{"compound": "wurtzite AlN with Mg on 16.7% of the cation sites and Zr on 16.7% of the cation sites", "system": "(0001) film at -2% biaxial strain, one quasi-random Al32Mg8Zr8N48 cell", "method": "r2SCAN+rVV10", "remark": "not checked against measurements", "lattice constant a [Å]": 3.178, "c lattice parameter [Å]": 5.137}
{"compound": "SiO₂ in the amorphous state", "system": "reaction Si-O + NH3 → Si-NH2 + H-O of one molecule with one Si-O bond, at one 1.61 Å bond picked as typical, with the attacked Si bonded to 4 O, and the leaving O to 2 Si at an angle of 158° to the bond", "method": "r2SCAN on r2SCAN+rVV10 geometries", "remark": "barely checked against measurements; a learned potential made the glass; other bonds change too; probably about 0.2 eV too low, to judge by coupled cluster on molecules; includes the molecule's move from another atom, where it may react more easily", "E_TS − E(lowest state of the molecule beside the bond) [eV]": 2.33}
{"compound": "intermediate of the gas-phase ligand exchange Cu(Me-amd) + Al(CH3)3 → Cu(CH3) + Al(Me-amd)(CH3)2", "system": "singlet, with both the old and the new bonds; Me-amd: N,N'-dimethylacetamidinate", "method": "ωB97X-D3(BJ)", "d(Al–N) for the bond formed by the reaction [Å]": 1.96, "Al–N Mayer BO (bond made in the reaction)": 0.63}
{"compound": "a-InZnO (In:Zn = 1:3)", "system": "O atom (bonded to 2 In and 2 Zn; 2.11 Å from the defect) at an O vacancy holding two H (charge +2; as one H on metal and a hydroxyl; the missing O was bonded to 3 In and 1 Zn; nearest metals Zn at 2.1 Å, In at 2.1 Å, In at 2.2 Å, In at 2.7 Å and Zn at 2.8 Å)", "method": "LAK on r2SCAN geometries", "remark": "such values missed their lab check; a learned potential made the glass", "C_Q(¹⁷O) [MHz]": 2.47}
{"compound": "oxygen monovacancy in the near-interface region of HfO₂/SiO₂ on (001) Si₀.₅Ge₀.₅ under Si-matched in-plane strain", "system": "0.1 Å into the amorphous SiO2 from interface 1, the upper (001) face of Si0.5Ge0.5 against SiO2, at a site bonded to 2 Si", "method": "HSE06", "remark": "one site in one model; one charge is only metastable; this method missed its lab check; includes rebonding", "vertical trap level above E_V of Si₀.₅Ge₀.₅, charge state -1 → 0 [eV]": -0.03, "reorganisation energy released in charge state 0 after vertical charge transition from -1 [eV]": 2.78, "offset ΔQ of the potential energy minima in the configuration coordinate diagram, 0/-1 [amu^½ Å]": 11.8}
{"compound": "sandwich of non-crystalline Al₂O₃ between TiN(001) slabs (oxygen content raised by 5.2 atoms per nm²)", "system": "O atom (bonded to 5 Ti at 2.06 to 2.27 Å; 0.1 Å from the defect's centre; in the electrode's outer plane) at an N vacancy (in the electrode's outer plane) in a stack", "method": "PBEsol ΔSCF on r2SCAN geometries", "remark": "atoms' shifts narrowly missed their lab check; one small model of the interface; the stack has a lower, rebuilt form; includes a wider rearrangement of the stack; atoms move off their sites; the oxide's binding energies are probably too high", "XPS binding energy of O 1s with respect to the Fermi level, calibrated to a single experimental line [eV]": 530.69}
{"compound": "AlN(10-10), with one NH2 on each top Al and one H on each top N", "system": "band of the symmetric N-C stretch of CH3 bonded to N (mixed with the rock of CH3 bonded to N; 3 modes per cell) at the reacting site after the step N-H* + Hf(NMe2)4 → N-Hf(NMe2)3* + HNMe2, 0.9 nm² cell", "method": "r2SCAN+rVV10", "remark": "not checked against measurements; noisy force constants; the product may have lower forms", "absolute IR intensity A per cell (E-field perpendicular to the surface) [km/mol]": 47}
{"compound": "IrAl", "space_group": "Pm3̄m, #221", "system": "Al-on-Ir antisite", "method": "PBEsol + dilute-defect thermodynamics", "remark": "not checked against measurements; defects are too plentiful for the dilute model", "E_f,eff (low T, stoichiometric composition) [eV]": 2.99}
{"compound": "the second transition state in the aqueous cleavage of the In-N bond of [In(OH)3-NH2]⁻ (a cluster model of InN in an alkali) by HF", "system": "3 further explicit waters, etchant at 1 mol/L, a path on which the metal first binds the new group; at this point: In-N breaks", "method": "ωB97M-V/SMD//B3LYP-D4", "In–N(leaving group) Wiberg bond index": 0.07, "partial charge on the central In from IAO population analysis [e]": 1.60, "IAO partial charge of the leaving nitrogen atom [e]": -0.84}
{"compound": "dimerized (100) face of Si₀.₅Ge₀.₅ (2×1 reconstruction, every dimer atom singly H-terminated)", "system": "reaction Si-H* + AsH3 → Si-AsH2* + H2, 1.22 nm² cell", "method": "r2SCAN+rVV10", "remark": "not checked against measurements; one random arrangement of the alloy", "adsorbed-product state energy with respect to the isolated reactants [eV]": -0.43, "E(separated products) − E(separated reactants) [eV]": -0.41, "desorption energy E_des of the gas-phase product [eV]": 0.01}
{"compound": "germanium (100)-(2×1) surface, dimer dangling bonds each saturated by one H", "system": "reaction Ge-H* + HfCl4 → Ge-HfCl3* + HCl (ligand exchange on a hydrogen-ended surface), 1.28 nm² cell", "method": "transition-state theory on HSE06-D3(BJ)//r2SCAN+rVV10", "remark": "not checked against measurements; the products lie above the transition state", "log10 of the reaction rate per free site in s⁻¹ from the gas at 1 Torr and 100 °C": -7.9, "log10 of the reaction rate per free site in s⁻¹ from the gas at 1 Torr and 200 °C": -5.9, "log10 of the reaction rate per free site in s⁻¹ from the gas at 1 Torr and 300 °C": -4.6, "log10 of the reaction rate per free site in s⁻¹ from the gas at 1 Torr and 400 °C": -3.6, "lg(k/s⁻¹), adsorbed state → TS, at 100 °C": -6.3, "lg(k/s⁻¹), adsorbed state → TS, at 200 °C": -2.2}
{"compound": "reaction TiBr4(g) + 7/2 [AlH(CH3)2]2(g) → TiAl2(s) + 4 Al(CH3)2Br(g) + AlH2(CH3)(g) + 5 CH4(g)", "method": "r2SCAN+rVV10//rev-vdW-DF2", "remark": "this method missed its lab check, putting depositions too far uphill", "electronic contribution to the reaction energy [eV]": -1.23, "Gibbs reaction energy at 200 °C, all gases at 1 bar each [eV]": -4.57, "Gibbs reaction energy at 300 °C, all gases at 1 bar each [eV]": -5.29, "Gibbs reaction energy at 400 °C, all gases at 1 bar each [eV]": -6.00}
{"compound": "TiAl3", "space_group": "I4/mmm", "system": "interstitial F, most stable site, F next to 2 Al and 1 Ti, F taken from HF with release of H2", "method": "RPBE on rescaled r2SCAN geometries", "remark": "not checked against measurements", "heat of solution without zero-point correction [eV]": 1.72, "solution energy E_sol with r²SCAN ZPE [eV]": 1.67}
{"compound": "a-Si₃N₄ slab terminated by NH₂ (4.3 nm⁻²) and NH (4.3 nm⁻²)", "system": "reaction N-H* + Ru(cymene)(chd) → N-Ru(cymene)(chd·H)* (Ru(cymene)(chd) = (1,3-cyclohexadiene)(p-cymene)ruthenium), 1.16 nm² cell", "method": "r2SCAN+rVV10", "remark": "not checked against measurements; its edge-sharing tetrahedra may be unusually reactive; one patch of a glass that a learned potential made; the slab has a lower form", "adsorbed-product state energy with respect to the isolated reactants [eV]": -0.17}
{"compound": "a free-standing (001) film of 6 cation layers cut from monoclinic (P21/c) ZrO2", "system": "with 2 × (O added as a peroxide) on each face per 27 Å² cell", "method": "r2SCAN+rVV10", "remark": "not checked against measurements", "layer-resolved ECoN averaged over both slab faces, cation layer 1 from the surface": 6.6, "layer-resolved ECoN averaged over both slab faces, cation layer 2 from the surface": 6.4, "layer-resolved ECoN averaged over both slab faces, cation layer 3 from the surface": 6.6}
{"compound": "single Pb atom on S-deficient freestanding monolayer 1T-PtS₂, with a closest pair of S atoms removed from the top and bottom surfaces", "method": "r2SCAN+rVV10", "remark": "not checked against measurements; the empty opening is metastable", "penetration barrier through the sheet from the landing site [eV]": 2.01}